Computed values

- a-InGaZnO4 cooled at a rate of 270 × 10¹² K/s, In atom (with a share of the trapped electrons; neighbours O at 2.05, 2.13 and 2.18 Å; nearest metal In at 2.80 Å; 4.16 Å from the defect) at an O vacancy holding one H (charge -1; as H on metal; the missing O was bonded to 2 In and 2 Ga; nearest metals Ga at 1.8 Å, Ga at 2.3 Å, In at 2.5 Å, Zn at 3.4 Å and In at 3.5 Å): HSE06 ΔSCF on r2SCAN geometries (remark: not checked against measurements; a learned potential made the glass; the structure isn't a minimum in HSE06; it may ionize in a larger cell; metals trap two of the electrons, and in HSE06 such forms are almost never as stable as charge +1; includes a lasting rearrangement of the glass; without the cell's charged background, about 0.2 eV higher per unit of positive charge) core-electron binding energy shift ΔCEBE of In 3d from the In mean in the defect-free film -0.49 eV